Simulation summary

MgZn2O3 (P3m1), La substituting for Mg (site 1 of 2), 1 in 6 by DFT-r2SCAN -> substitutional energy 0.57 eV
Cd1 Hg3 Se4 (P-42m), Mg on the Hg site (site 2 of 2), under -0.5% of biaxial strain in the (001) plane, 1 in 12 by DFT-PBEsol (remark: doubtful) -> substitutional energy -1.96 eV
C2 Ge1 Si2 Sn1 (P3m1), Ga on the Ge site, 1 in 4 by PET-MAD-S 1.6 (machine-learned potential) -> substitutional energy 0.15 eV
B2 NiAl (Pm-3m), Ga substituting for Al, 1 in 16 by PET-OMAD-S (machine-learned potential) -> substitutional energy 0.50 eV
Nb1 Se3 Te1 W1 (P3m1), P on the Se site (site 3 of 3), under -1% of biaxial strain in the (0001) plane, 1 in 12 by rev-vdW-DF2 -> substitutional energy 1.05 eV
YScPt2Bi2 (P-4m2), Sn substituting for Bi (site 2 of 2), 1 in 8 by DFT-PBE (remark: doubtful: it includes the strain energy of another functional's geometry) -> substitutional energy -0.39 eV
Ga2SbBi (I-42d), Sn substituting for Bi, 1 in 8 by BLYP+D3 (remark: doubtful) -> substitutional energy 0.11 eV
tetragonal ZrO2, Nb on the Zr site, 1 in 8 by DFT-PBEsol (remark: doubtful: it includes the strain energy of another functional's geometry) -> substitutional energy 3.36 eV